DFT results

DD-PBE0 on HSE06 geometries run on monoclinic HfO₂, Br-for-O substitution, charge 0, spin 1/2, on the O site with 3 Hf at a mean 2.08 Å, about C1 symmetry, nucleus: O with 4 Hf at 2.12 to 2.21 Å, 2.12 Å from the atom with the most spin finished: a_iso(¹⁷O) = 0.14 MHz, ¹⁷O anisotropic HFCC A_aniso (A∥ = A_iso + 2A_aniso) = -3.02 MHz, ¹⁷O quadrupolar coupling constant C_Q = -1.06 MHz, net spin within the atom's Voronoi cell = 0.042 electrons
DD-PBE0 on HSE06 geometries run on α-Al₂O₃, pair made of a C-for-O substitution and the Cu interstitial, charge +1, spin 1, about C1 symmetry, nucleus: O with 4 Al at 1.84 to 2.03 Å, 2.58 Å from the atom with the most spin finished: a_iso(¹⁷O) = -16.6 MHz, ¹⁷O anisotropic HFCC A_aniso (A∥ = A_iso + 2A_aniso) = -4.22 MHz, ¹⁷O quadrupolar coupling constant C_Q = 2.43 MHz, net spin within the atom's Voronoi cell = 0.049 electrons